| compound | symmetry | theory | result | experiment |
|---|---|---|---|---|
| germanium arsenide | Cmcm | DFT-r2SCAN | ρ 5.71 g/cm^3; cohesion energy 3.17 eV atom⁻¹; density of states at the Fermi level 0.32 per eV per atom | GeAs (tetragonal high-pressure phase (distorted NaCl), quenched, I4mm): density = 6.1 g/cm³ (X-ray density) |
| Be4Hf3C5 | R-3m | DFT-r2SCAN | ρ 8.79 g/cm^3; decomposition energy (negative if stable) 219 meV/atom; cohesion energy 6.50 eV atom⁻¹; density of states at the Fermi level 0.07 per eV per atom | - |